Calculated properties

crystal  theory  remark  energy change on adsorbing an isolated atom on the surface (negative if bound) [eV]
single Mo atom adsorbed on a pseudomorphic Ru bilayer on Ir(111)  r²SCAN+rVV10  this method missed its lab check on metal adatoms; the program warned about an electronic state; the added element's arrangement is assumed  -5.048
single Mo adatom atop a coherently strained Nb monolayer on Mo(110)  DFT (PBEsol)  the same calculation in r2SCAN+rVV10 missed its lab check on metal adatoms; the added element's arrangement is assumed  -4.931
single W adatom on In-substituted Cu(111) (In in 1/4 of the top layer)  DFT (PBEsol)  the same calculation in r2SCAN+rVV10 missed its lab check on metal adatoms; the adatom is metastable, as it's lower once it enters or rearranges the surface; functionals disagree on its spin; the added element's arrangement is assumed  -4.487
one W adatom on W(110) with substitutional Zn at x = 0.25 in the first atomic layer  RPBE  the same calculation in r2SCAN+rVV10 missed its lab check on metal adatoms; the added element's arrangement is assumed  -6.393